Calculated properties

Task: estimate the transition-state theory on optB88-vdW//r2SCAN+rVV10 result for triethylaluminium adsorbed on methylated amorphous SiO2 as a model for SiOCH, with 2.8 Si–CH3 nm⁻² and 1.4 OH nm⁻² (slab cell with a surface area of 1.45 nm²) (remark: not checked against measurements; one patch of a glass that a learned potential made; the slab may have a lower form).
Answer: Arrhenius activation energy of molecular desorption at 250 °C 1.10 eV, log10(k_des/s⁻¹) for molecular desorption at 150 °C 6.1, log10(k_des/s⁻¹) for molecular desorption at 250 °C 8.6, log10(k_des/s⁻¹) for molecular desorption at 350 °C 10.3 and log10(k_des/s⁻¹) for molecular desorption at 450 °C 11.5

Task: estimate the transition-state theory on r2SCAN+rVV10 result for (tert-butylimido)tris(dimethylamido)tantalum adsorbed on a full inhibitor layer of aniline (bound by aniline → C6H6N* + ½ H2; 2.0 per nm²) on bare W(110) surface (slab cell with a surface area of 1.48 nm²) (remark: not checked against measurements; with estimated vibrations).
Answer: Arrhenius activation energy of molecular desorption at 250 °C 1.03 eV, log10(A_des / s⁻¹) for molecular desorption at 250 °C 19.8, log10(k_des/s⁻¹) for molecular desorption at 150 °C 7.5, log10(k_des/s⁻¹) for molecular desorption at 250 °C 9.8 and log10(k_des/s⁻¹) for molecular desorption at 350 °C 11.4

Task: estimate the transition-state theory on optB88-vdW//r2SCAN+rVV10 result for MoCl5 adsorbed on a full inhibitor layer of (dimethylamino)trimethylsilane (bound by SiMe3(NMe2) + H* → SiC3H9* + C2H7N; 2.0 per nm²), less one molecule per cell, on β-Si3N4(0001) slab carrying 6.0 OH and 6.0 NH surface groups per nm² (slab cell with a surface area of 1.50 nm²) (remark: not checked against measurements; the slab has a lower form; with estimated vibrations).
Answer: Arrhenius activation energy of molecular desorption at 400 °C 1.46 eV, log10(k_des/s⁻¹) for molecular desorption at 250 °C 3.5, log10(k_des/s⁻¹) for molecular desorption at 400 °C 6.7 and log10(k_des/s⁻¹) for molecular desorption at 550 °C 8.6